Calculated properties

Crystal	Case	Theory	Remark	Result
monoclinic HfO2(-111) hydroxylated to 2.3 terminal OH/nm² and 2.3 bridging OH/nm²	reaction O-H* + NbCl5 → O-NbCl4* + HCl (first ligand exchange), 1.31 nm² supercell	r2SCAN+rVV10	includes a rearrangement of the surface; other bonds change too	ZPE correction to E_ads (before reaction) 0.03 eV
pristine InAs(110) surface	etch step COF2(g) → COF (on 1 As) + F (on 1 In) (COF2 breaking its C-F bond), 1.57 nm² surface cell	r2SCAN+rVV10	-	zero-point energy correction to the pre-reaction adsorption energy 0.02 eV; zero-point energy correction to the reaction energy, from separated reactants to product -0.04 eV